Calculated properties

crystal & symmetry & case & theory & remark & mean electron effective mass [m_e] \\
\hline
InAlGa6As7Sb & Cm, no. 8 & - & DFT-PBEsol & doubtful: the gap is so narrow that the bands may be inverted & 0.03 \\
MgCdHg4S6 & Cm & - & LAK & - & 0.13 \\
orthorhombic bismuth metasilicate & Cmc2_1, no. 36 & - & DFT-r2SCAN & doubtful & 0.46 \\
SnCdRbCsTe4 & I222, no. 23 & - & DFT-r2SCAN & - & 0.39 \\
Ta2AlScO8 & Cmmm, no. 65 & - & r2SCAN+rVV10 & - & 1.08 \\
AuRb4KO2Te & P4/mmm, no. 123 & - & OFR2 & - & 0.91 \\
CsNaPo & P4/nmm & - & DFT (LDA) & - & 0.16 \\
InKCs2Br4 & I4/mmm, no. 139 & - & DFT-r2SCAN & - & 0.59 \\
rubidium tin trichloride (RbSnCl3) & Amm2, no. 38 & - & DFT-HSE06 & - & 0.42 \\
Mo3W2S6Se4 & Cm, no. 8 & nanosheet, 1 layer thick & HSE06+D3(BJ) & - & 0.39 \\
CoSeBr & C2/m, no. 12 & - & r2SCAN+rVV10 & doubtful & 0.58 \\
indium(III) sulfide (In2S3) & Cm, no. 8 & - & TPSS & - & 0.43 \\
Cd4SeS2Te & Cm, no. 8 & - & DFT (LDA) & doubtful: the gap is so narrow that the bands may be inverted & 0.06 \\
CCdTS (Cu2CdSnS4) & Fmm2, no. 42 & - & TASK & - & 0.17 \\
CdRbK3P2 & R3m, no. 160 & - & DFT-r2SCAN & - & 0.29 \\
magnesium iodide (MgI2) & R-3m, no. 166 & nanosheet, 3 ML & HISS & - & 0.37 \\
ZnBaSe2 & P4_2/m, no. 84 & - & DFT-PBEsol & - & 0.30 \\
AlGa2InO6 & C2/c, no. 15 & - & vdW-DF2 & - & 0.27 \\
Al4InP2As3 & Cm, no. 8 & - & HISS & - & 0.31 \\
PbN3Br & P2_1/m, no. 11 & - & DFT-HSE06 & doubtful & 0.64 \\
MgAsP & Pna2_1, no. 33 & - & TASK & - & 0.52 \\
Co2Sr6C6P5N & Pm, no. 6 & - & DFT-PBEsol & - & 1.33 \\
Ge5C3 & I-42m, no. 121 & - & DFT-r2SCAN & - & 0.15 \\
Mg6SiCTe2 & Fm-3m, no. 225 & - & DFT (LDA) & - & 0.31 \\